crystal; symmetry; system; method; remark; result
Cd4Hg2SSe5; P3m1; -; PBEsol+D3(BJ); doubtful: the gap is so narrow that the bands may be crossed or inverted; calculated energy band gap 0.04 eV
In6PSb5; C222; +2.25% shear strain between [100] and [010]; r²SCAN; -; "average nearest-neighbor distance ⟨d_NN⟩ 2.731 angstrom; smallest first-neighbour distance of phosphorus 2.607 angstrom; longest P bond length in the first coordination shell 2.620 angstrom"